Computed values

PBE0-D3(BJ)//ωB97X-D3(BJ) predicts that the gas-phase dissociative electron attachment e⁻ + TaF4(NCO) → TaF4 + NCO⁻ (remark: not checked against measurements) has a minimum energy thermochemically required for the reaction at 0 K of 1.18 eV.
DD-r2SCAN gives an Ir interstitial in alpha-quartz silica (lowest-energy configuration for each charge state) (remark: not checked against measurements) a (2+/1+) thermodynamic transition level above the valence band edge of 4.08 eV, a pressure coefficient of the (+2/+1) charge transition level with respect to the valence band edge of 70 meV/GPa and a pressure coefficient of the (+2/+1) transition level relative to the conduction band, as depth below the CBM of 59 meV/GPa.
ωB97M-V//ωB97X-D3(BJ) predicts that vapor-phase HfCl₃(NH₂) splitting into neutral HfCl₃ and NH₂ fragments (remark: not checked against measurements) has a bond cleavage energy at 0 K of 4.66 eV.
LAK on r2SCAN geometries gives a Zn atom (bonded to 4 O; 2.94 Å from the defect) at an O vacancy holding two H (charge +2; as one H on metal and a hydroxyl; the missing O was bonded to 1 Ga and 3 Zn; nearest metals Ga at 1.8 Å, Zn at 2.1 Å, Zn at 2.3 Å, Zn at 2.8 Å and Zn at 3.3 Å) in amorphous In-Ga-Zn-O (In:Ga:Zn = 1:3:6) (remark: such values missed their lab check; a learned potential made the glass; the structure isn't a minimum in HSE06) a ⁶⁷Zn quadrupole coupling constant (C_Q) of -33.4 MHz.
r2SCAN+rVV10 predicts that Sm-doped polar orthorhombic Hf₀.₅Zr₀.₅O₂ (Pca2₁) with Sm on 18.8% of cation sites and charge-compensating vacancies on 4.69% of O sites (stress-free, one Hf₁₃Zr₁₃Sm₆O₆₁ SQS, homogeneous ferroelectric reversal along the tetragonal-mediated path) (remark: not checked against measurements; the polar phase is strongly distorted; a more distorted form of the stress-free polar phase is lower; the tetragonal structure is distorted; the reversed state isn't stable) has a barrier toward the tetragonal phase of 4.1 meV per formula unit.
GGA-PBEsol predicts that chlorine atom replacing nickel at the Σ3 [1-10](111) symmetric tilt grain boundary in NiAl of CsCl type (1 solute atom per 0.57 nm²) (remark: not checked against measurements) has a change in ideal work of separation per segregant atom, Rice-Wang thermodynamic model, segregant at its most favourable site on either fracture surface (negative if embrittling) of -4.15 eV.
RPBE predicts that interstitial C at the asymmetric 40.5° grain boundary (5 -14 3)/(-5 -13 6) (Σ23) in bcc Mo (site ranked 3 of 82 from the most stable by a learned potential, 0.66 solute atoms per nm²) (remark: not checked against measurements) has a solute segregation energy with respect to the most stable solute site in bulk Mo (negative for attraction) of -2.10 eV.
RPBE//rev-vdW-DF2 gives the reaction CH3CH* → CH3C* + H* on Si-terminated tetragonal MoSi2(112) (remark: not checked against measurements) a reaction energy E_rxn, non-interacting separate adsorbates of -0.27 eV.
DD-r2SCAN gives K on Ga's site in wurtzite GaN (space group P63mc) (net spin 1 μB at charge +1 and 2 μB at charge 0) (remark: the spin is unsure; may be a broken-symmetry spin state; other motions may carry the capture; such barriers missed their lab check, and real ones can be far lower) a Marcus-theory energy barrier to electron capture, initial charge +1 of 1.50 eV.
rev-vdW-DF2 gives the surface reaction NH₃* + I* ⟶ NH₂* + HI* on the Ni/Si-terminated NiSi(111) slab (remark: this method missed its lab check) an activation energy relative to the separately adsorbed reactants of 1.51 eV.
DD-RSH-CAM gives a substitutional As impurity at the O site in monoclinic hafnium oxide (at the 4e position, surrounded by 3 hafnium and 1 oxygen atoms averaging 2.19 Å away) a shortest As–O bond length, q = +5 of 1.75 Å, an off-centre displacement of the As atom at charge +5 of 1.93 Å, a shortest As–O bond length, q = +3 of 1.79 Å, an off-centre displacement of the As atom at charge +3 of 1.37 Å, a shortest As–O bond length, q = +1 of 1.93 Å and an off-centre displacement of the As atom at charge +1 of 1.36 Å.
rev-vdW-DF2 gives gaseous Pd(C8H8F6NO2)2 (C8H8F6NO2 has SMILES COCCN=C(C=C([O-])C(F)(F)F)C(F)(F)F) (from the crystal with space group P-1, 2 formula units per primitive cell, an ordered model of a disordered crystal) a dipole moment of 3.30 D, an average Pd–O bond length of 2.001 Å and an average Pd–N bond length of 2.036 Å.
r2SCAN+rVV10 gives (cyclopentadienyl)tris(dimethylamido)hafnium adsorbed on a full inhibitor layer of butylphosphonic acid (bound by BuPO3H2 → PC4H10O3* + ½ H2; 5.7 per nm²), less one molecule per cell, on clean Ru(0001) surface (1.57 nm² periodic slab model) (remark: not checked against measurements; the reference layer relaxed to a lower form) a molecular ΔE_ads (negative for binding) of -0.64 eV.
HSE06-D3(BJ)//r2SCAN+rVV10 with a ωB97M-V cluster correction predicts that the etch step (*Si)3Si(CH3) + HF(g) → (*Si)2SiF(CH3) + *SiH (HF breaking the Si-Si back bond) on Si(111) surface with each topmost Si atom capped by a single CH₃ (lateral cell size: 1.15 nm²) (remark: not checked against measurements) has a reactant adsorption energy (negative if bound) of -0.12 eV and a relative energy of the product (separated reactants = 0) of 0.08 eV.
HISS predicts that one N atom replacing one O atom in a-InGaZnO₄ at a reduced density of 5.24 g/cm³ (O site, d(Ga–O) = 1.86, 1.88 Å and d(Zn–O) = 2.04 Å in the defect-free cell) (remark: a learned potential made the glass; not checked against measurements, and a related check on crystals missed; one site in one model) has a (1+/1-) thermodynamic transition level below the conduction band edge of 1.40 eV and a (1+/1-) thermodynamic transition level above the valence band edge of 2.13 eV.
HSE06 on r2SCAN geometries predicts that a Zn atom (bonded to 5 O; 3.15 Å from the defect) at an O vacancy (charge +2; the missing O was bonded to 1 In, 1 Ga and 1 Zn; nearest metals Zn at 2.0 Å, Ga at 2.5 Å, In at 2.5 Å, Zn at 3.2 Å and Ga at 3.6 Å) in amorphous In-Ga-Zn oxide (In:Ga:Zn = 4:2:3) (remark: such values missed their lab check; a learned potential made the glass) has a ⁶⁷Zn quadrupole coupling constant (C_Q) of 7.5 MHz.